DFT results

With r²SCAN, we obtain for Ba₃Ag₂In₄ (C2/m) a number of 5p electrons per barium atom in filled states of 6.0, an occupied Ba 5p band center relative to the Fermi level of -13.96 eV, a number of 4d electrons per silver atom in filled states of 9.8, an occupied Ag 4d band center relative to the Fermi level of -4.86 eV, a number of 5s electrons per indium atom in filled states of 1.5 and an occupied In 5s band center relative to the Fermi level of -5.23 eV.